At the r2SCAN+U level, AgV2(PO4)3 in R-3c shows a bulk modulus B of 146 GPa.
According to r2SCAN meta-GGA, HfZr2C3 in C2/m has a bulk modulus B of 235 GPa.
At the r2SCAN meta-GGA level, Zr9Co2P4 in P4/mbm shows a bulk modulus B of 143 GPa.
According to r2SCAN+U, Fe3B7O14 in Cc has a bulk modulus B of 144 GPa.